DFT results

crystal & functional & remark & static permittivity of the film along the normal \\
\hline
tetragonal LaOF (100) grown on cubic FeCo (110) & r²SCAN+rVV10 & this method missed its lab check & 15.0 \\